First-principles data

Formula  Symmetry  System  experimental value  Functional  Remark  Ionization potential (IP) [eV]
LiNbO3-type MgSnO3  -  (11-20) face, 10.5 Å thick layer  -  HSEsol  -  7.9
tin oxide SnO  P212121  (010) face, 5.4 Å thick layer  SnO (P4/nmm): ionisation energy 4.65 eV (film, p-type, measured in air, photoelectron spectroscopy in air)  DFT-HSE06  -  5.7
Pb3Sn2Se2Te3  C2/m  (100) face, 19.1 Å thick layer  -  SCAN  -  4.4
K2MgH3F  Immm  (100) face, 9.9 Å thick layer  -  DFT-r2SCAN  -  4.4
CaAlAsO  P63mc  (11-20) face, 3.9 Å thick layer  -  DFT-PBEsol  -  4.8
calcium zinc arsenide CaZnAs  C2/m  (010) face, 10.5 Å thick layer  -  DFT (LDA)  -  3.7
palladium selenide Pd2Se3  -  2D form  -  DFT-r2SCAN  -  5.0
In4Se3S  -  2D form  -  DFT-PBEsol  doubtful  6.1
ThNI  P4/nmm  sheet, 3 layers  -  rev-vdW-DF2  -  6.1
IrSF  P3m1  sheet, 2 layers  -  MS2  doubtful  5.2
magnesium tin zinc oxide MgSn4ZnO6  Cm  2D form, 1 ML  -  DFT (LDA)  doubtful  5.3
Cs2NaScH6  Fm-3m  (110) surface, 6.3 Å film  -  DFT-PBEsol  -  4.6
NaLi2AsO4  Pmn21  (110) face, 8.4 Å thick layer  -  r2SCAN+rVV10  -  5.8
Hg2ZnS3  Cmc21  (010) surface, 7.0 Å film  -  WC  -  5.7
magnesium cadmium zinc telluride MgCdZnTe3  Cm  (010) face, 6.7 Å thick layer  -  DFT-r2SCAN  -  5.6
calcium cobalt fluoride CaCoF4  I41/a  (101) face, 9.4 Å thick layer  -  DFT-r2SCAN  -  4.5
Hg2Zn3Se3Te2  Cm  (010) face, 6.3 Å thick layer  -  DFT-r2SCAN  -  5.5
TiSn4S5Se5  Cm  2D form, N = 2 layers  -  r2SCAN+D3(BJ)  doubtful  6.2
Ga6Te3SeS2  Cm  2D form, 1 ML  -  DFT (LDA)  doubtful  5.5
indium gallium arsenide InGaAs2  Pmc21  (010) face, 14.4 Å thick layer  -  r2SCAN+D3(BJ)  -  4.9
iridium antimonide IrSb2  P21/c  (010) face, 6.6 Å thick layer  -  HSE12  -  4.9
yttrium lutetium sulfide YLuS3  Cmcm  (110) face, 7.1 Å thick layer  -  mBEEF  -  5.9
lead cadmium zinc selenide PbCdZn2Se4  I-4  (100) face, 12.2 Å thick layer  -  DFT-PBEsol  doubtful: the cells may differ in a second way, such as a distortion that only some of them made, so their differences needn't come from the stated change  5.2
HfZrS2Te2  -  2D form  -  HISS  -  5.4